r²SCAN predicts that V2Os [I4/mmm] has an atomic volume of 13.3 Å³ per atom.